Calculated properties

Task: estimate the r²SCAN result for CaLuIr4B4 [F222].
Answer: enthalpy of formation -0.77 eV atom⁻¹

Task: estimate the HSE06 result for zircon-type ZrSiO4.
Answer: theoretical minimum direct band gap 6.77 eV, ρ 4.66 g/cm3 and energy relative to competing phases -20 meV atom⁻¹
In experiments on it, the density is 4.56 g/cm³ (zircon).

Task: estimate the HSE06 result for HeK4ZnAs2 [R-3m].
Answer: theoretical bandgap 1.74 eV

Q: What does r²SCAN give for Sr2NiUO6 [P21/c]?
A: The maximum magnetic moment on an individual atom is 1.62 μB, the saturation magnetisation μ_0M_s is 0.00 T and the energy gain of the FM state over the most stable alternative spin configuration is -1 meV per magnetic atom.